DFT results

compound, symmetry, functional, result
Cu2O7Sr4, P21/c, r2SCAN, conduction-band effective mass 3.00 m0
CsLaSe4Si, P21, r2SCAN+rVV10, number of 5p electrons per cesium atom in filled states 6.0; normalized first moment of the occupied Cs 5p projected density of states about the VBM -7.72 eV; number of 5d electrons per lanthanum atom in filled states 1.7; number of 4f electrons per lanthanum atom in filled states 0.2; normalized first moment of the occupied La 4f projected density of states about the VBM -0.99 eV; number of 3p electrons per silicon atom in filled states 2.3
Li3MnRuO6, C2, r2SCAN+U, average Bader charge of Li 0.91 e; average Bader charge of Mn 1.98 e; average Bader charge of Ru 2.09 e; average Bader charge of O -1.13 e
Ag2Se2SnTe, Cmc21, r2SCAN+rVV10 shifted to the HSE06 gap, refractive index in the long-wavelength limit 3.11; electronic contribution to the dielectric constant 9.66; refractive index at a wavelength of 589 nm 3.05; Δn(λ → ∞) 0.097; optical anisotropy Δn (589 nm) 0.406; energy at which direct absorption first reaches 1 per micrometre 0.77 eV